According to r2SCAN+U shifted to the HSE06 gap, Cs2F7Mo [C2/c] has a refractive index at 589 nm (at 5° from a) of 1.61, a refractive index at 589 nm (along b) of 1.62 and a refractive index at 589 nm (nearly perpendicular to the ab plane) of 1.65. According to r2SCAN+rVV10 shifted to the HSE06 gap, CdCl6RbRh [P312] has a refractive index at 589 nm (across c) of 1.86 and a refractive index at 589 nm (along c) of 1.82.